First-principles data

Within GGA-PBEsol, PuAl3 (Pm-3m) (remark: not the ground state) is found to have a magnetization M of 1.37 μB/atom.
CuO2V (P6_3/mmc, No. 194) (on the lattice of ScCuO2) was studied in r2SCAN+SOC, where its magnetization M equals 0.50 μB/atom.
F6TiV (I4/mmm, No. 139) (on the lattice of ZrVF6) was studied in GGA-PBEsol, where its magnetization M equals 0.00 μB/atom.
Within SOGGA, CoMn2Pd3 (Cmmm, No. 65) (on the lattice of Mn2CoNi3) is found to have a magnetization M of 0.99 μB/atom.
Within GGA-PBEsol, AsBiFe2NSr2 (Cm, No. 8) is found to have a magnetization M of 0.01 μB/atom.
AlCrF6 (R-3, No. 148) was studied in WC, where its magnetization M equals 0.38 μB/atom.
Within r²SCAN, Hf4Fe3Rh (P4/mmm) is found to have a magnetization M of 0.14 μB/atom.
Within r²SCAN, SmScP2 (R-3m) (on the lattice of LaScP2) is found to have a magnetization M of 1.29 μB/atom.
Within OFR2, BiNiPt6 (P4/mmm, No. 123) is found to have a magnetization M of 0.19 μB/atom.
Li4RuO4 (I4/m) was studied in DFT-LDA, where its magnetization M equals 0.31 μB/atom.
Within HSE, WCo3 (Pm-3n) (spins alternating (111) planes) is found to have a magnetization M of 0.00 μB/atom.
Within GGA-PBEsol, FeMn4Pd4Pt (P4mm, No. 99) (on the lattice of Mn4FePtNi4) is found to have a magnetization M of 1.56 μB/atom.
Within rMS-RPBEl, CoHfMnRh (F-43m, No. 216) (+1% uniaxial strain along [001], other dimensions held) is found to have a magnetization M of 1.29 μB/atom.
Within r²SCAN, Co6PdPt (Cm, No. 8) is found to have a magnetization M of 1.57 μB/atom.
CoPd3Ti8 (P4/mmm, No. 123) was studied in v2-sregTM, where its magnetization M equals 0.05 μB/atom.
Al2Co2Ti (R3m, No. 160) (-1% uniaxial strain along [0001]) was studied in GGA-PBEsol, where its magnetization M equals 0.21 μB/atom.
Cl4K2Ni (I4/mmm, No. 139) was studied in AM05, where its magnetization M equals 0.06 μB/atom.
Within HLE17, BaFe2O5Y (P4/mmm, No. 123) is found to have a magnetization M of 0.98 μB/atom.
Within DFT-LDA, FeAgCu2 (I-4m2) is found to have a magnetization M of 0.69 μB/atom.
FeGe2Mg6 (P-62m, No. 189) (-1.5% biaxial strain in the (11-20) plane) was studied in HSE03, where its magnetization M equals 0.31 μB/atom.
Ge2Mn2Tm (I4/mmm, No. 139) (+3% biaxial strain in the (110) plane, other dimensions held) was studied in GGA-PBEsol, where its magnetization M equals 1.12 μB/atom.
Bi2FePdSr (F222, No. 22) was studied in MS-B86bl, where its magnetization M equals 0.00 μB/atom.
Within GGA-PBEsol, Ge6Pd6Ti (P6/mmm, No. 191) is found to have a magnetization M of 0.07 μB/atom.
Al4CoCuO8 (F-43m, No. 216) was studied in r2SCAN+rVV10, where its magnetization M equals 0.29 μB/atom.